Formula & Symmetry & Case & Theory & Electron affinity [eV] \\
\hline
SrCoAsO6 & P312 & (11-20) surface, 4.9 Å film & HSE06 & 5.74 \\